oxidative addition (OA) saddle point of the gas-phase reaction RhCl3 + CH3CH2I → Rh(C2H5)Cl3I, reaction path with spin multiplicity 1
functional: ωB97X-D3(BJ)
C···I separation in the bond undergoing cleavage: 2.67 angstrom
Mayer bond index of the breaking C···I bond: 0.38
r(Rh–C) for the bond being formed: 2.07 angstrom
Mayer bond order of the forming Rh-C bond: 0.69
r(Rh–I) for the bond being formed: 2.62 angstrom
Mayer bond order of the forming Rh-I bond: 0.83